DFT results

N12-SX gives intermetallic Mg$_{2}$Pt in I4/mcm, tetragonal (at the lattice parameters of Mg$_{2}$Ni) a density of states within about 0.2 eV of the Fermi level of 0.143 states/eV per atom.

HSE06 gives BaAu2AgZn2 in P-3m1 a density of states within about 0.2 eV of the Fermi level of 0.321 states/eV per atom.